Calculations on a Hf atom occupying a Nb lattice site (Hf_Nb) (14-fold site) in Ti-Nb-Mo compound TiNb2Mo4 (Cm, no. 8) (1 out of 8) with r2SCAN+SOC (remark: doubtful: it includes the strain energy of another functional's geometry) yield a substitution energy E_sub of 0.39 eV.
Calculations on a Li atom occupying a Zn lattice site (Li_Zn) in zinc gallium aluminum oxide Zn2GaAl3O8 (R-3m, no. 166) (1 out of 4) with MACE-MPA-0 (machine-learned potential) yield a substitution energy E_sub of 0.32 eV.
Calculations on an I atom occupying a Se lattice site (I_Se) in MgZn2S2Se (P3m1, no. 156) (biaxially strained by +1.5% in the ordered crystal's own (0001) plane, 1 out of 4) with PET-OMat-S+D3(BJ) (machine-learned potential) yield a substitution energy E_sub of 1.09 eV.
With WC, we obtain for a Se atom occupying a P lattice site (Se_P) in sodium mercury phosphide Na4HgP2 (R-3m, no. 166) (1 out of 8) (remark: doubtful: it includes the strain energy of another functional's geometry) a substitution energy E_sub of -0.66 eV.
Calculations on a Br atom occupying a Te lattice site (Br_Te) in NiAs-type zirconium monotelluride (P63/mmc, no. 194) (1 out of 18) with PET-OMat-S (machine-learned potential) yield a substitution energy E_sub of 0.69 eV.
With DFT-PBEsol, we obtain for a Cu atom occupying a Mg lattice site (Cu_Mg) in La-Mg-Al compound LaMg2Al3 (P6/mmm, no. 191) (1 out of 12) a substitution energy E_sub of -0.47 eV.
With DFT-PBEsol, we obtain for In substituting for Ga in Al3GaAs4 (P-43m) (1 in 4) a substitution energy E_sub of 0.27 eV.
Calculations on a Mn atom occupying a Ti lattice site (Mn_Ti) in TiNbCN (R3m, no. 160) (1 out of 7) with DFT-PBE yield a substitution energy E_sub of 3.21 eV.
With rev-vdW-DF2, we obtain for Br substituting for S in TaMoSSe3 (P3m1) (1 in 4) a substitution energy E_sub of 0.82 eV.
With SevenNet-0+D3(BJ) (machine-learned potential), we obtain for a S atom occupying a Sb lattice site (S_Sb) (next to 4 Al) in gallium aluminum antimonide GaAl4Sb5 (Cm, no. 8) (1 out of 15) a substitution energy E_sub of -1.32 eV.
With PBE+D3(BJ), we obtain for a Ge atom occupying an Al lattice site (Ge_Al) (site 3 of 3) in indium gallium aluminum arsenide InGaAl3As5 (R3m, no. 160) (1 out of 12) (remark: doubtful: it includes the strain energy of another functional's geometry) a substitution energy E_sub of 1.47 eV.
With DFT-PBE, we obtain for Ga substituting for Al (site 1 of 4) in Al4HfZrC5 (Cm) (1 in 12) a substitution energy E_sub of 1.21 eV.
With LAK, we obtain for a B atom occupying a Si lattice site (B_Si) (next to 4 Si) in Si5C3 (P-43m, no. 215) (1 out of 20) (remark: doubtful: it includes the strain energy of another functional's geometry) a substitution energy E_sub of -1.68 eV.
Calculations on a Si atom occupying an Al lattice site (Si_Al) (4-fold site) in Al2CTe (R3m, no. 160) (1 out of 32) with DFT-r2SCAN yield a substitution energy E_sub of 1.23 eV.
Calculations on N substituting for Ge in GeSi7 (R3m) (1 in 4) with DFT (LDA) (remark: doubtful: it includes the strain energy of another functional's geometry) yield a substitution energy E_sub of 0.74 eV.
Calculations on a Te atom occupying a P lattice site (Te_P) in antifluorite diiridium phosphide (1 out of 8) with rSCAN (remark: doubtful: it includes the strain energy of another functional's geometry) yield a substitution energy E_sub of 3.05 eV.